Simulation summary

At the DFT (r2SCAN) level, TiB12 in #225 shows an enthalpy of formation of -0.10 eV per atom.

At the r2SCAN+rVV10 level, Cs3Rb(O2)2 in #25 shows a mean atomic volume of 24.5 Å³/atom.